First-principles data

[PBEsol] CuCdInO3 in P3m1, no. 156, under 15 GPa: density of electronic states g(E) within roughly 0.2 eV on either side of the Fermi level = 0.277 states/eV per atom
[r2SCAN] TaWGe2 in P4/mmm, no. 123: density of electronic states g(E) within roughly 0.2 eV on either side of the Fermi level = 0.715 states/eV per atom, average Fermi velocity = 5.197 10⁵ m/s
[PBEsol] ordered Ta0.5Nb0.5Co3 in P-6m2, no. 187, uniaxial [1-100] strain of +3.6%, laterally clamped: density of electronic states g(E) within roughly 0.2 eV on either side of the Fermi level = 1.027 states/eV per atom, stress along the uniaxial loading direction (positive for tension) = 13.98 GPa
[PBE] Mn2Fe2PdNi3 in Pmmm, no. 47, uniaxially strained by +0.75% along [010]: density of electronic states g(E) within roughly 0.2 eV on either side of the Fermi level = 1.065 states/eV per atom, spin polarisation of the electronic states near the Fermi level = -53.33 %, largest single-site spin moment (m_max) = 3.386 μ_B, strain energy per atom = 0.184 meV/atom, stress along the uniaxial loading direction (positive for tension) = 0.781 GPa
[PBE+D3(BJ)] WSbBr in P-6m2, no. 187: density of electronic states g(E) within roughly 0.2 eV on either side of the Fermi level = 0.758 states/eV per atom
[PBEsol] Fe2NiPtB4 in Pm, no. 6, -1% biaxial strain parallel to (001): density of electronic states g(E) within roughly 0.2 eV on either side of the Fermi level = 0.380 states/eV per atom, spin polarisation of the electronic states near the Fermi level = -37.10 %, largest single-site spin moment (m_max) = 0.627 μ_B, strain energy per atom = 1.568 meV/atom, avg. in-plane stress (+ = tension) = -2.967 GPa
[MS2] AuScH4 in Cmmm, no. 65, in the unit cell of AuGaH4: density of electronic states g(E) within roughly 0.2 eV on either side of the Fermi level = 0.137 states/eV per atom
[PBE] LiNiSn2 in P-3m1, no. 164: density of electronic states g(E) within roughly 0.2 eV on either side of the Fermi level = 0.457 states/eV per atom, average Fermi velocity = 7.102 10⁵ m/s